With optB88-vdW//rev-vdW-DF2, we obtain for the reaction Ru(C2H5)Cp(CO)* → Ru(C2H5)(CO)* + (Cp)* on Ru(10-15) (remark: the same calculation in rev-vdW-DF2 missed its lab check; the barrier may be too low, as DFT didn't follow the whole path; the barrier may be far too high, as the path may not begin at the reactant's lowest pose) an activation energy (E$_{a}$) relative to the adsorbed reactant state of 0.42 eV.
With RPBE//rev-vdW-DF2, we obtain for dissociation of adsorbed Mo(CH$_{2}$CCH$_{2}$) into Mo* and CH$_{2}$CCH$_{2}$* on Mo(111) (remark: the saddle has no imaginary mode on a rigid slab) an activation energy (E$_{a}$) relative to the adsorbed reactant state of 0.79 eV.